Within vdW-DF3-opt2, tetragonal TaMoTe (tantalum molybdenum telluride) (space group P4/nmm, tetragonal) is found to have a density of 10.88 g/cm³, an energy above competing phases of 178 meV/atom and a states at Fermi level of 0.49 per eV per atom.
rhombohedral Nd4Ti3O12 (neodymium titanium oxide) (space group R-3, rhombohedral) was studied in DFT-HSE06 (remark: 4f levels left out), where its theoretical least direct gap equals 4.57 eV.